Computed values

compound; symmetry; case; method; remark; result
clean, distorted cubic TaN(100) surface; -; "surface Ta atom (bonded to 5 N, and to C of the adsorbate; 0.5 Å below the adsorbate-free surface's top heavy atom; one of 2 alike) beside intact adsorbed C2H4, surface coverage 0.65 nm⁻²"; r2SCAN ΔSCF on r2SCAN+rVV10 geometries; "its lab check passed, but had no case like this; the thin slab distorts; the surface is metastable, as it has a lower form; the slab is probably too thin, so it may be 0.4 eV off; its calibration, in a metal, may not carry over"; Ta 4f7/2 core-level binding energy (CLBE, Fermi-level reference, aligned to one measured peak) 23.66 eV
m-ZrO2 (space group P21/c) with substitutional Y at 3.12% of cation sites and H at 1.56% of anion sites; -; zero stress, one Zr31YO63H special quasirandom structure (SQS); r2SCAN+rVV10; -; "monoclinic cell angle 99.2 degrees; cell volume normalised by the number of cation sites 35.22 Å³"
SiH2Cl2_ad on the Si termination of tetragonal WSi2(112) already bearing O adatoms at an areal density of 12.9 nm⁻²; -; surface cell area 1.24 nm²; rev-vdW-DF2; "this method missed its lab check on clean surfaces; the surface itself rearranges; may include a further rebuilding of the surface"; "ΔE_ads (negative for stable adsorption) -0.51 eV; shift in adsorption energy vs. the clean surface (positive if weaker) -0.12 eV"
unsupported ultrathin film of alpha-phase Al2O3 (corundum, R-3c) consisting of 6 cation layers parallel to (11-20); -; orientation given for a 4.8 × 4.8 × 13.0 Å bulk cell, 1 × 2 nitrogen atoms replacing 1 × 3 oxygen atoms per 36 Å² cell on each face; one-shot HSE06 on r2SCAN+rVV10 orbitals and geometries; "this method missed its lab check; the k-mesh can miss a band edge"; mean bulk-based ionization potential (IP) of the top and bottom surfaces 8.45 eV
W(001)/orthorhombic Hf0.5Zr0.5O2/W(001) stack with 6.0 extra O atoms per nm²; -; "added Si atom (bonded to 4 O at 1.60 to 1.70 Å; 3.5 Å into the orthorhombic Hf0.5Zr0.5O2 from the electrode's outer plane that the polarization points towards) at Si on Zr's site (3.5 Å into the orthorhombic Hf0.5Zr0.5O2 from the electrode's outer plane that the polarization points towards) in a stack"; LAK ΔSCF on r2SCAN geometries; "atoms' shifts narrowly missed their lab check; one small model of the interface; the stack has a lower, rebuilt form; atoms move off their sites; the oxide's binding energies are probably too high"; Si 2p XPS peak position in binding energy (E_F = 0, calibrated to one measured peak) 103.54 eV
reaction Al(N(CH3)2)3* → Al(N(CH3)2)2* + N(CH3)2* on Al/Ni-terminated NiAl(110) precovered with 1.2 iPr-dad per nm²; -; 1.64 nm² cell, iPr-dad: 1,4-diisopropyl-1,4-diazabutadiene; harmonic transition-state theory on RPBE//rev-vdW-DF2; "any barrier to entering the layer is left out; may be too fast, as any rise to the separated fragments isn't counted"; log10(s_r) at 300 °C, with s_r the reactive sticking coefficient without blocking by the layer -24.8
aluminum nitride (AlN); -; substitutional zinc impurity at the aluminum site next to an interstitial hydrogen atom, charge -1, spin 1/2, about Cs symmetry, nucleus: H with 3 Al at 1.96 to 2.05 Å and 3 N at 2.07 to 2.14 Å, part of the defect and with the most spin; HSE06; this charge is never the stable one; "isotropic component of the ¹H hyperfine tensor 1130 MHz; ¹H dipolar hyperfine coupling T (A∥ = a_iso + 2T) 1.24 MHz; local spin population from Voronoi analysis 0.540 electrons; s-orbital spin population in the atom's PAW sphere 0.296 electrons; local p-channel spin population (PAW-sphere projection) 0.002 electrons"
amorphous phase of In-Ga-Zn-O with 1:2:1 cation stoichiometry; -; "Ga atom (neighbours O at 1.97, 1.97, 2.00 and 2.16 Å; nearest metal Zn at 2.93 Å; 1.99 Å from the defect) with the most spin in its sphere at an O vacancy holding one H (charge 0; as H on metal; the missing O was bonded to 1 In, 1 Ga and 1 Zn; nearest metals Zn at 1.7 Å, Ga at 2.0 Å, In at 2.6 Å, Ga at 3.1 Å and Ga at 3.3 Å)"; HSE06 on r2SCAN geometries; "not checked against measurements; a learned potential made the glass; it may ionize in a larger cell; this method's Ga and In couplings were 30 to 70% too small in two measured radicals; the isotropic part lacks core polarization; this form is never the stable one in HSE06"; "⁶⁹Ga isotropic HFC constant 3299 MHz; principal hyperfine parameter A_ii(⁶⁹Ga), smallest by absolute value 3235 MHz; ⁶⁹Ga hyperfine coupling A_yy (intermediate-magnitude principal value) 3236 MHz; gallium-69 principal hyperfine parameter A of largest magnitude 3426 MHz"
the reaction Ni(tmeda)Cl2* → Ni(tmeda)Cl* + Cl* on Ni/Si-terminated NiSi(111) precovered with 2.6 H per nm²; -; 1.54 nm² cell, tmeda: tetramethylethylenediamine; harmonic transition-state theory on r2SCAN+rVV10//rev-vdW-DF2; "the same calculation in rev-vdW-DF2 missed its lab check on clean surfaces' barriers; an adsorbed state may be short-lived; may be too fast, as any rise to the separated fragments isn't counted; may be bound too weakly, as this method favours another spin"; "log10 of the forward rate constant in s⁻¹ at 200 °C 10.3; log10 of the forward rate constant in s⁻¹ at 300 °C 10.7; log10 of the forward rate constant in s⁻¹ at 400 °C 11.0"
fluorite calcium fluoride; -; substitutional bismuth impurity at the calcium site; r2SCAN; -; "nearest-neighbour Bi–F distance, charge state +3 2.13 Å; off-center displacement of Bi (charge state +3) 0.01 Å; nearest-neighbour Bi–F distance, charge state +2 2.24 Å; off-center displacement of Bi (charge state +2) 0.00 Å; nearest-neighbour Bi–F distance, charge state -2 2.29 Å; off-center displacement of Bi (charge state -2) 0.75 Å"
polar Pca2₁ phase of Hf0.5Zr0.5O2 doped with N on 3.12% of anion sites and compensated by vacancies on 1.56% of O sites; -; biaxially strained (+2%) (111) film, single Hf16Zr16O61N2 SQS, coherent polarization reversal, O-crossing path through Pbcm (cation planes traversed); r2SCAN+rVV10; -; "average volume per cation in the transition-state structure 33.91 Å³; calculated VBM–CBM gap (at the transition state) 3.11 eV"
gas-phase abstraction Al(CH3CH(CH3)O)(CH3)2 + NH2 → Al(CH3CH(CH3)O)(CH2)(CH3) + NH3; -; -; ωB97X-D3(BJ); -; "Hirshfeld charge q(Al) in the first product 0.58 e; new N–H bond length in the second product 1.01 Å; MBO of the newly formed N–H bond in product 2 1.00; charge on the nitrogen centre in the second product by Hirshfeld partitioning -0.33 e"
monoclinic zirconia; P2_1/c; substitutional chlorine impurity at the oxygen site next to a substitutional tantalum impurity at the zirconium site, charge -2, on the O site with 3 Zr at 2.05 to 2.16 Å, atom: O with 3 Zr at 2.04 to 2.34 Å and 1 Ta at 2.18 Å, 2.2 Å from the defect; HSE06 ΔSCF on r2SCAN geometries; such values missed their lab check; "O 1s core-level shift relative to the same site in the perfect crystal -0.80 eV; O 1s BE shift referenced to the mean over O sites in the pristine host -0.55 eV"
polar orthorhombic (Pca21) ZrO2 with Mg on 6.25% of the cation sites and compensating vacancies on 3.12% of the O sites; -; (111) film at 0% biaxial strain, one quasi-random Zr30Mg2O62 cell, uniform polarization reversal through the tetragonal structure; r2SCAN; "not checked against measurements; the tetragonal structure is distorted"; "barrier height for polarization switching 14.9 meV per formula unit; energy difference between the reversed and initial states at fixed dopant positions 1.0 meV per formula unit; half the switched polarization along c 42.8 μC/cm2"
gallium nitride (GaN); -; substitutional lithium impurity at the gallium site next to a nitrogen-site vacancy, charge -1, atom: Ga with 3 N at 1.96 to 1.97 Å, 1.9 Å from the defect; r2SCAN; the vacancy's electrons may be shared out unevenly; "Ga Bader charge q (ground state) 1.19 e; defect-induced change in the Bader charge on gallium -0.42 e"
oxygen-vacancy–hydrogen complex near the interface of SiO2-capped polar GaN; -; 1.4 Å inside the a-SiO2 layer, measured from interface 2 with the N-face (000-1) of GaN; HSE06; "one site in one model; the passivant doesn't stay bonded at the defect"; "total spin magnetisation in charge state +2 1 Bohr magnetons; shortest bond length of the H atom, to N, charge state +2 1.016 Å; intrinsic atomic orbital charge, H atom, q = +2 0.31 e; largest Hirshfeld atomic magnetic moment, on Si, in charge state +2 0.52 Bohr magnetons"
a 5-layer stack of BN in Ab Ba Ac Ca Ac stacking; -; sites lettered from the bottom, anions in capitals; rev-vdW-DF2; "not checked against measurements; this method probably binds layers somewhat too strongly"; interlayer binding energy E_b per interface 21.20 meV/Å^2
low quartz (silica); -; substitutional phosphorus impurity at the silicon site next to an oxygen self-interstitial, spin magnetic moments of 0 and 1 μB in charge states +1 and 0, respectively, metastable in charge state 0; HSE06; "a lower electronic state was found; one vibration describes it poorly; from an extrapolated curve; such values missed their lab check"; HR factor, q = 0, starting at the q = +1 geometry 130
amorphous indium zinc oxide with an atomic In:Zn ratio of 1:5; -; "O atom (neighbours Zn at 1.95 Å (which has 4 O), Zn at 1.96 Å (4 O), Zn at 2.15 Å (4 O), In at 2.18 Å (6 O); 2.9 Å from the defect) at an O vacancy holding one H (charge +1; as H on metal; the missing O was bonded to 2 In and 2 Zn; nearest metals Zn at 2.0 Å, Zn at 2.0 Å, In at 2.2 Å, In at 2.9 Å and Zn at 3.2 Å)"; LAK ΔSCF on r2SCAN geometries; "not checked against measurements; a learned potential made the glass; without the cell's charged background, about 0.2 eV higher per unit of positive charge"; ΔE_B(O 1s) with respect to the pristine-film O average 0.05 eV
amorphous indium gallium oxide with an atomic In:Ga ratio of 1:2; -; "O atom (neighbours Ga at 1.88 Å (which has 4 O), Ga at 1.88 Å (5 O), In at 2.20 Å (5 O); 2.26 Å from the defect) at an O vacancy (charge +2; the missing O was bonded to 2 In and 2 Ga; nearest metals In at 2.0 Å, Ga at 2.3 Å, Ga at 2.4 Å, In at 2.5 Å and In at 3.5 Å)"; LAK on r2SCAN geometries; "such values missed their lab check; a learned potential made the glass"; "¹⁷O quadrupolar coupling constant C_Q 2.69 MHz; η_Q 0.68"
interstitial Sc impurity in hydrogenated silicon nitride dielectric (amorphous SiN:H, [H] = 20 at.%); -; q = +1, mean over supercells; HSE06 on r2SCAN geometries; "not checked against measurements; the glass is a bond-switching model; a lower path may be missing; the guest binds to a flaw of the glass in some cells"; migration energy barrier to a distance of 10 Å, referenced to the lowest site 3.70 eV
zinc-blende InP; F-43m; P on In's site next to Si on In's site, charge +2, spin 1/2, about Cs symmetry, nucleus: P with 1 P at 2.25 Å and 3 In at 2.63 to 2.66 Å, 4.29 Å from the atom with the most spin; DD-PBE0 on HSE06 geometries; the isotropic part lacks core polarization; "isotropic hfcc a(³¹P) 74.7 MHz; b(³¹P) (A∥ = a + 2b) 23.6 MHz"
the aqueous oxidation of the Si-Si bond of SiH(OSiH3)2-SiH3 (a cluster model of silicon's native oxide) by H2O2 with NH3; -; 3 further explicit waters, etchant at 1 mol/L, its parts already together, multistep oxidation; ωB97M-V/SMD//B3LYP-D4; this method missed its lab check; "electronic energy change on forming the reactant complex from the isolated reactants -30.7 kJ mol⁻¹; ΔE_elec of the intermediate (adduct) vs. separated reactants -56.0 kJ mol⁻¹; ΔE(TS2) relative to separated reactants, Si-O formation with Si-Si and O-O cleavage and H transfer -19.8 kJ mol⁻¹; E_el(product complex) − E_el(separated reactants) -598.4 kJ mol⁻¹"
reaction cyclo[CH(Si)CHCHCHCH]* → (Cp)* + Si* on Si-terminated Mo5Si3(110); -; -; rev-vdW-DF2; -; "Si-C bond length in the transition state (breaking bond) 2.60 Å; rigid-slab imaginary frequency at the first-order saddle point, given as a positive number 95 1/cm; net atomic Bader charges summed over the adsorbate in the transition state -0.95 e; ZPE correction to the forward barrier -0.04 eV"
Si-terminated hexagonal MoSi2(10-11) with Pd in place of one Si atom 4.5 Å below the surface; -; -; BEEF-vdW on rescaled rev-vdW-DF2 geometries; the same calculation in rev-vdW-DF2 missed its lab check on pure metals; substitutional energy of Pd at the Si site (μ_Pd and μ_Si from the pure solids) 1.53 eV
O-deficient site (V_O) with added H close to the a-La2O3/a-SiO2 interface; -; 1.8 Å into the a-La2O3 from interface 1; r2SCAN; "one site in one model; a lower electronic state wasn't relaxed; not checked against measurements"; "H binding energy at fixed charge state q = 0 (free-atom reference, positive = bound) 3.70 eV; dissociation energy for release of a free H atom, E_F = E_CBM of a-La2O3 3.85 eV"
attack of aqueous OH⁻, accompanied by N(CH3)4⁺, that breaks the Ge–Ge bond of the Ge cluster model GeH(OH)2-GeH3; -; explicit solvation by 3 extra waters, 1 molar etchant in preassociated form, associative channel; LC-ωPBE-D3(BJ)/SMD//B3LYP-D4; this method missed its lab check; ΔG(separated reactants → product complex) at 25 °C -2.1 kJ mol⁻¹
CH3CH2OH* → CH3CHOH* + H* step on the (0001) facet of Ru precovered with 2.9 TMM per nm²; -; 1.02 nm² cell, tmm: trimethylenemethane; r2SCAN+rVV10//rev-vdW-DF2; not checked against measurements; reaction energy with each species adsorbed separately 0.23 eV
reaction HF + SnF3(OSi(OH)3) → Si(OH)4 + SnF4 in aqueous solution; -; 1 M undissociated species in pure water, implicit solvent only; ωB97M-V/SMD//B3LYP-D4; "checked against only a few measurements; the continuum hydrates HF too weakly"; "ΔG at 25 °C -12.9 kJ mol⁻¹; electronic reaction energy -1.9 kJ mol⁻¹"
polar-face nitrided SiO2/4H-SiC interface with a C adatom dangling bond over a second-layer C, backed by three Si; -; 0.5 Å into the amorphous SiO2 from interface 1, the Si face, (0001), of 4H-SiC against nitrided SiO2, total charge -1, reaction: C-H + H in a bond of the channel → bare C + H2; HSE06; "one path at one site in one model; the bonds that change differ from those named; a lower spin state wasn't relaxed; this method missed its lab check"; "energy of the initial state relative to the neutral dangling bond alone, H2 in the gas and an electron at the conduction edge of 4H-SiC -3.83 eV; energy of the transition state relative to the neutral dangling bond alone, H2 in the gas and an electron at the conduction edge of 4H-SiC 0.59 eV; energy of the final state relative to the neutral dangling bond alone, H2 in the gas and an electron at the conduction edge of 4H-SiC -0.24 eV"
clean (111) surface of iridium; -; "band of the bend of CH bonded to two C and Co (mixed with the C-C stretch of CH bonded to two C and Co; the 4th highest in wavenumber of 6 such; 2 modes per cell) at the reacting site after the step CoCp(CO)2 → Co(C5H5)(CO)* + CO*, cell area 1.0 nm²"; r2SCAN+rVV10; "such values missed their lab check in r2SCAN+rVV10; the product may have lower forms"; "ω_harm (intensity-weighted mean) 1017 1/cm; ω_harm (D in place of H) 778 1/cm"
4H-silicon carbide; -; substitutional osmium impurity at the silicon site, 4H polytype, charge -1, spin 1/2, on the hexagonal site of Si, about Cs symmetry, nucleus: C with 3 Si at 1.85 to 1.88 Å and 1 Os at 2.00 Å, 2.0 Å from the atom with the most spin, mean of 2 alike; PBEsol on HSE06 geometries; -; "A_iso(¹³C) -5.29 MHz; axial component b of the carbon-13 hyperfine tensor (A∥ = a + 2b) 3.03 MHz; local spin population from Voronoi analysis 0.041 electrons"